We ran HSE06 on ordered Hg$_{0.5}$Zn$_{0.5}$S (010) in Pna2$_1$ (7.9 Å film) and found that its calculated band gap is 2.61 eV.
When Zr$_{12}$In$_2$BiSb (zirconium indium bismuth antimonide) in Fm$\bar{3}$ is calculated with r2SCAN, the calculated band gap is 0.00 eV.
We ran SCAN+rVV10 on B19 TiAu in Pmma and found that its calculated band gap is 0.00 eV.
We ran PBEsol on SnSe$_3$ (tin selenide) in P2$_1$/m and found that its calculated band gap is 0.00 eV.
When V$_6$Ga$_2$CN in C2/m is calculated with mBEEF, the calculated band gap is 0.00 eV.
We ran r2SCAN+rVV10 on the (010) surface of Ni3Sb2As2 in P21/c (9.5 Å film) and found that its calculated band gap is 0.00 eV.
We ran r2SCAN on a (101) slab of MgZr$_4$Rh$_5$ intermetallic in P4/mmm (12.7 Å film) and found that its calculated band gap is 0.00 eV.
When Li$_2$CdSiTe$_2$Se$_2$ in C2 is calculated with rMS-RPBEl, the calculated band gap is 1.77 eV.
We ran PBEsol+DMFT on Ni$_6$CuAgAl$_4$ intermetallic in I4/mmm and found that its calculated band gap is 0.00 eV.
We ran HSE06 on a film, in (010) orientation, of Ag$_2$PdF$_4$ (silver palladium fluoride) (about 9 Å thick (on the ordered crystal's own axes)) and found that its calculated band gap is 3.11 eV.
When MgZn$_2$HgSTe$_3$ in Pm is calculated with HSE06, the calculated band gap is 1.13 eV.
We ran HSE06 on a film, in (100) orientation, of RuRh$_3$ intermetallic (about 8 Å thick, with Co for the outermost Ru) and found that its calculated band gap is 0.00 eV.
We ran HSE06 on a (110) slab of Mn$_2$CoSn intermetallic in F$\bar{4}$3m (4.2 Å film) and found that its calculated band gap is 0.00 eV.
We ran HSE06 on a (110) slab of PtPdTe$_4$ (platinum palladium telluride) in C2/m (4.0 Å film) and found that its calculated band gap is 0.00 eV.
When a (100) slab of VW intermetallic in Cmmm (4.6 Å film) is calculated with PBEsol, the calculated band gap is 0.00 eV.
We ran HSE06 on HfNbPt$_2$Ge$_2$ (hafnium niobium platinum germanide) in Pmn2$_1$ and found that its calculated band gap is 0.00 eV.
We ran optPBE-vdW on TiNbC (titanium niobium carbide) in R3m and found that its calculated band gap is 0.00 eV.
When a (010) slab of MgMnZn$_6$ intermetallic in Amm2 (12.4 Å film) is calculated with BEEF-vdW, the calculated band gap is 0.00 eV.
When the (010) surface of Sc4BBrCl4 in C2/m (3.6 Å film) is calculated with PBEsol, the calculated band gap is 0.20 eV.
When CdZn$_2$HgSe$_3$Te in Cm is calculated with TASK, the calculated band gap is 1.42 eV.
We ran PBEsol on a (11$\bar{2}$0) slab of Ca$_2$LaAg$_2$Ge$_2$ (calcium lanthanum silver germanide) in R$\bar{3}$m (9.1 Å film) and found that its calculated band gap is 0.00 eV.
We ran HSEsol on a (100) slab of Mg$_2$Zn$_2$Al intermetallic in P4/mbm (6.6 Å film) and found that its calculated band gap is 0.00 eV.
When Nb$_4$AuSiC$_2$ in P$\bar{6}$m2 is calculated with HSE06, the calculated band gap is 0.00 eV.
When a (100) slab of Tl$_4$InBr$_5$ (thallium indium bromide) in I4/m (5.2 Å film) is calculated with GW (G₀W₀@r2SCAN), the calculated band gap is 4.95 eV.